DFT results

According to r²SCAN, inverse perovskite Ti3InC has an atomic volume of 15.2 Å3/atom.